DFT results

Compound & Theory & W-H bond length in the first product (bond formed by the reaction) [Å] & MBO(W–H) for the new bond in the first product & q$_{Hirshfeld}$(W) in product 1 [e] & Si-F distance (new bond, second product) [Å] & BO_Mayer(Si–F) of the new bond in product 2 & Hirshfeld charge on Si in the second product [e] \\
\hline
the gas-phase ligand exchange WH3(O)F + SiH4 → WH4(O) + SiH3F & ωB97X-D3(BJ) & 1.78 & 0.95 & 0.59 & 1.61 & 1.06 & 0.43 \\